compound, symmetry, system, functional, remark, result, measured
Ni-Au-Zn compound Ni4AuZn3, Pmma, "neutral Ni antisite on the Zn site (Ni_{Zn}) (site 3 of 3), supercell size: 32 atoms", r²SCAN+rVV10, -, DOS within ~0.4 eV of E_F 0.723 states/eV per atom, -
Ti-Au-Zn compound TiAu3Zn2, P4/mmm, "(110) face, 4.3 Å thick film", WC, -, net spin moment 0.23 μB/atom, -
Gd2O3, C2/m, -, SevenNet-0 (machine-learned potential), -, E_f -3.47 eV atom⁻¹, Gd2O3 (Ia-3): formation enthalpy -1819.6 kJ/mol (298.15 K)
ThOsSi3 (thorium osmium silicide), I4mm, -, r²SCAN+rVV10, doubtful: it includes the strain energy of another functional's geometry, E_f -0.71 eV atom⁻¹, -
Rh-Pd compound Rh2Pd, I4/mmm, -, PBEsol, -, volume 13.9 Å3/atom, -
TaAs (tantalum arsenide), I41md, "Ta-site Ag (Ag_{Ta}), site fraction 1/18", r2SCAN, -, substitution energy 3.51 eV, -
Pt-Pd-In compound Pt12PdIn3, P4/mmm, "neutral Pd antisite on the In site (Pd_{In}) (site 2 of 2), supercell size: 32 atoms", r2SCAN, -, DOS within ~0.4 eV of E_F 0.882 states/eV per atom, -
defect wurtzite HC2N3, -, "(110) face, 7.7 Å thick film", r2SCAN, -, γ_surf 0.32 J/m^2, -